First-principles data

Calculations on ZrSi2O6 (P-31m, No. 162) with HSE06 hybrid DFT yield a calculated minimum direct band gap of 5.67 eV and a bandgap calculated with spin–orbit coupling (SOC) of 5.52 eV.

Calculations on Ga2Al7As9 (P31m) with HSE06 hybrid DFT yield a calculated minimum direct band gap of 2.30 eV and a bandgap calculated with spin–orbit coupling (SOC) of 1.95 eV.

Calculations on ScWN3 (R3c, No. 161) with HSE06 hybrid DFT yield a calculated minimum direct band gap of 2.50 eV and a bandgap calculated with spin–orbit coupling (SOC) of 2.33 eV.

Calculations on monoclinic Mg2B2O5 with HSE06 hybrid DFT yield a calculated minimum direct band gap of 7.24 eV.